Calculated properties

DFT (r2SCAN) predicts that the InScTe₂(112̄0) surface (#166) (t_film = 10.4 Å) has an EA of 3.86 eV.